[HSE06] TeZr, film, in (110) orientation,, about 10 Å thick, with Se for the outermost Te: work function = 3.57 eV
[r2SCAN] (100) tetragonal Pb4SnTe5 surface (I4/mmm, No. 139), 9.1 Å film: ionization energy = 4.67 eV
[PBEsol] orthorhombic O7Si2SrTi (Cmcm, No. 63): computed widest gap near the Fermi level = 3.801 eV, computed gap between filled and empty levels = 3.801 eV
[HISS] HfSTe, Ti substituting for Hf (12-fold site) in a sheet, 1 in 12 (remark: doubtful): computed widest gap near the Fermi level = 0.377 eV, computed gap between filled and empty levels = 0.377 eV
[HISS] MgScRhPd (F-43m), (110) surface, 11.2 Å film: work function = 4.04 eV
[MACE-MPA-0 (machine-learned potential)] kononovite (FMgNaO4S), neutral Mg-on-S antisite, 32-atom cell, from the pure elements: defect formation energy = 6.00 eV
[r2SCAN] (11-20) trigonal Ag3Al3Cu2 surface (P3m1, No. 156), 7.1 Å film: surface energy = 1.00 J/m2
[HSE06+D3(BJ)] trigonal Pt4S3Se7Ti (P3m1, No. 156), neutral Se vacancy defect (site 1 of 7), 45-atom cell, from the pure elements (remark: doubtful: it includes the strain energy of another functional's geometry): defect formation energy = 2.39 eV
[HSE06] monoclinic As4In2Sr3 (C2/m, No. 12): volume = 30.9 Å³/atom
[r2SCAN] tetragonal FeNiPt2 (P4/mmm, No. 123), vanadium substitutional on Pt, 1 in 16 (remark: doubtful): density of states within about 0.4 eV of the Fermi level = 0.630 states/eV per atom, spin polarisation near the Fermi level = -54.11 %, net spin moment of the cell = 36.96 μB, largest spin moment on one atom = 3.478 μB
[rev-vdW-DF2] trigonal S2Se6TaW3 (P3m1, No. 156), Bi substitutional on S (site 2 of 2), 1 in 6: substitution energy = 2.79 eV
[r2SCAN] (100) tetragonal Au4InSrZn surface (I-4m2, No. 119), 7.1 Å film (remark: doubtful): density of states within about 0.2 eV of the Fermi level = 0.285 states/eV per atom
[PBEsol] CaLaCo4P4 (P4/mmm), (101) surface, 10.6 Å film: density of states within about 0.2 eV of the Fermi level = 0.672 states/eV per atom, largest spin moment on one atom = 0.000 μB
[HSEsol] cubic ordered Hf0.5Zr0.5V2 (F-43m, No. 216), neutral vanadium vacancy defect, 24-atom cell: density of states within about 0.4 eV of the Fermi level = 1.342 states/eV per atom
[r2SCAN] (010) orthorhombic Ag3Al2Au8 surface (Cmmm, No. 65), 7.5 Å film (remark: doubtful: the k-mesh, or the interpolation on it, may be too coarse): work function = 4.28 eV
[HSE03] (11-20) rhombohedral Hf3N4 surface (R-3m, No. 166), 8.5 Å film: electron affinity = 2.18 eV
[r2SCAN] (100) tetragonal NbSiY surface (P4/nmm, No. 129), 7.9 Å film: computed band gap = 0.00 eV
[SevenNet-0 (machine-learned potential)] Nb2WSi2 (P4/mbm): energy of formation = -0.56 eV/atom
[MACE-MPA-0 (machine-learned potential)] rhombohedral Cl6KNa2Sb (R3, No. 146), Sr substitutional on Na (site 1 of 2), 1 in 8: substitution energy = -2.07 eV
[PBEsol] TaNbO5 (P21/m), (010) surface, 7.7 Å film: electron affinity = 4.09 eV
[HSE06] (100) monoclinic CoTa5 surface (C2/m, No. 12), 4.8 Å film: spin polarisation near the Fermi level = 15.69 %, largest spin moment on one atom = 1.889 μB
[HSE06] (100) monoclinic RhSnY2 surface (P21/m, No. 11), 17.4 Å film: computed band gap = 0.00 eV
[MS-B86bl] hexagonal Al5Ga (P-6m2, No. 187), Cu substitutional on Ga, 1 in 4 (remark: doubtful: it includes the strain energy of another functional's geometry): substitution energy = 0.06 eV
[r²SCAN+rVV10] orthorhombic IrRh5W2 (Amm2, No. 38): density of states within about 0.4 eV of the Fermi level = 0.669 states/eV per atom
[PBEsol] tetragonal ordered Hf0.8Ti0.2Zn (P4/mmm, No. 123): lowest optical phonon at the zone centre (negative if imaginary) = 55.20 cm⁻¹
[r2SCAN] (0001) hexagonal Co4Ni3 surface (P63/m, No. 176), 9.9 Å film: net moment = 1.37 μB/atom
[optB88-vdW] (001) orthorhombic Au2MnSn6 surface (Immm, No. 71), 7.1 Å film: work function = 4.58 eV
[PBEsol] tetragonal AlFeSi (I4mm, No. 107), neutral Fe vacancy defect, 27-atom cell: mean outward shift of the defect site's first shell of neighbours = -0.011 Å, largest shift of a host atom = 0.095 Å
[PET-MAD-S 1.6 (machine-learned potential)] Zr2AuZn (P4/mmm), (110) surface, 4.4 Å film: surface energy = 1.66 J/m2
[r²SCAN+SOC] tetragonal ScTeZr (P4/nmm, No. 129), W substitutional on Sc, 1 in 8 (remark: doubtful: it includes the strain energy of another functional's geometry): substitution energy = 3.96 eV
[LDA] tetragonal CuRu2Ti3 (P4/mmm, No. 123), neutral Ti-on-Ru antisite, 24-atom cell: density of states within about 0.4 eV of the Fermi level = 0.911 states/eV per atom
[LDA] tetragonal As2Np (P4/nmm, No. 129): density of states within about 0.4 eV of the Fermi level = 1.994 states/eV per atom, spin polarisation near the Fermi level = 79.46 %, largest spin moment on one atom = 2.860 μB; vs measured: ordered moment = 1.45 μB (single crystal, for Np, ferromagnetic phase below 18 K, moments along c, neutron diffraction)